DFT results

We ran HSE06 on tin diselenide (SnSe$_2$) (I$\bar{4}$2d, #122) (-3% [110] uniaxial strain) (remark: without LO-TO splitting) and found that its maximum zone-center phonon frequency (no LO-TO splitting) is 247 1/cm.

We ran AM05 on Rb$_2$CdO$_2$ (Ibam, #72) and found that its average electron effective mass is 0.34 m_0.